Computed values

## Mg2CdTe3 (Cc)
HSEsol results
calculated least direct gap: 2.64 eV
calculated band gap with spin-orbit coupling: 2.35 eV
density: 4.51 g/cm³
energy above competing phases: 2 meV/atom

## CaIn4 (C2/m)
r²SCAN+rVV10 results
bulk modulus: 45 GPa

## MgFe2 (Fd-3m)
DFT (r2SCAN) results
bulk modulus: 94 GPa

## SrCaYRuO6 (P21)
DFT (r2SCAN) results
magnetic moment: 0.00 μB per atom

## Rh2Se3 (R-3m)
r²SCAN+rVV10 results
volume: 18.7 Å³ per atom

## Be2TeS (I-42d)
full matrix elements in PBEsol, on HSE06's bands results
electron mobility from full matrix elements: 540 cm²/(V s)
hole mobility from full matrix elements: 220 cm²/(V s)

## Li2Ti3NbN6 (C2/m)
DFT (r2SCAN) results
density: 4.87 g/cm³
energy above competing phases: -2 meV/atom
cohesive energy: 5.90 eV/atom
states at Fermi level: 0.16 per eV per atom

## K2Pd3S4 (0 0 1) (Fddd)
r²SCAN+rVV10 results
ionization energy: 4.01 eV

## Nd2RuAl3 (P63/mmc)
r²SCAN+rVV10 results
ratio of the second-greatest to the greatest of the three principal plasma energies: 1
share of sunlight that a flat surface absorbs: 44 %
transmittance of daylight through a film 10 nm thick: 22 %
plasmonic quality −ε1/ε2 at 633 nm: 0.00
reflectance at 633 nm: 54 %
contrast of the reflectance between polarisations at 633 nm: 3 points

## TiZnAl2 (P4/mmm)
r²SCAN+rVV10 results
bulk modulus: 119 GPa

## murdochite-type Ni6MnO8 (Fm-3m)
r²SCAN+U results
remark: without LO-TO splitting
highest zone-center phonon: 598 cm⁻¹

## chalcopyrite InGaP2
HSE06+D3 results
electronic permittivity: 8.89
lowest optical vibration at Γ: 81 cm⁻¹
highest vibration at Γ, with the longitudinal shift: 408 cm⁻¹

## Ca2Co12P7 (21-31) (P-6)
DFT (r2SCAN) results
surface energy: 1.75 J/m²

## K4ZnBi2 (10-11) (R-3m)
r²SCAN+rVV10 results
surface energy: 0.23 J/m²

## LuMoO4 (P-1)
DFT (r2SCAN) results
calculated Kane energy of the transition across the least direct gap: 0.11 eV

## foordite tin niobate
strained cells' stresses (r²SCAN) results
longitudinal modulus, as AMSET was given it: 190 GPa

## Ba2SiTe4 (P21/m)
r²SCAN, harmonic results
lowest optical phonon at Γ (negative if imaginary) by r2SCAN: -13 cm⁻¹
highest phonon at Γ without the LO shift by r2SCAN: 361 cm⁻¹
lowest phonon among the waves that double the cell (negative if imaginary) by r2SCAN: -4 cm⁻¹
most imaginary phonon (negative, or 0 if there is none) by r2SCAN: -13 cm⁻¹
top of the phonon spectrum by r2SCAN: 370 cm⁻¹

## kesterite Cu2ZnSiTe4, temperature: 600, bands: hse06, carriers: electrons, doping: 19
strained cells' levels (r²SCAN, without spin-orbit coupling) results
electrons' deformation potential: 3.8 eV

## Swarts reagent (SbF3) (Ama2)
hybrid DFT (HSE06) results
calculated least direct gap: 6.35 eV

## In2SbAs (P-4m2)
r²SCAN+rVV10 results
transmittance of daylight through a film 10 nm thick: 36 %
plasmonic quality −ε1/ε2 at 633 nm: 0.00
reflectance at 633 nm: 40 %
contrast of the reflectance between polarisations at 633 nm: 4 points

## VSbO5 (0 1 0) (Cc)
DFT (r2SCAN) results
ionization energy: 7.87 eV

## La2MgGeO6 (R-3)
DFT (r2SCAN) results
lattice thermal conductivity along a at 300 K by the Boltzmann equation in r2SCAN: 2.63 W/(m K)
lattice thermal conductivity along b at 300 K by the Boltzmann equation in r2SCAN: 2.63 W/(m K)
lattice thermal conductivity along c at 300 K by the Boltzmann equation in r2SCAN: 3.69 W/(m K)
free path beyond which half of the heat is carried at 300 K by the Boltzmann equation in r2SCAN: 5.7 nm
mean lattice thermal conductivity with one isotope of each element at 300 K by the Boltzmann equation in r2SCAN: 3.01 W/(m K)
share of the heat-carrying phonons' scattering that is by four-phonon collisions at 300 K by the Boltzmann equation in r2SCAN: 15.5 %

## Zr4GeSi3 (P21/m)
DFT (r2SCAN) results
formation energy: -0.95 eV per atom

## Ca2RhCu3 (R-3m)
DFT (r2SCAN) results
ratio of the second-greatest to the greatest of the three principal plasma energies: 0.99
share of sunlight that a flat surface absorbs: 37 %
transmittance of daylight through a film 10 nm thick: 24 %
plasmonic quality −ε1/ε2 at 633 nm: 0.37
reflectance at 633 nm: 64 %
contrast of the reflectance between polarisations at 633 nm: 8 points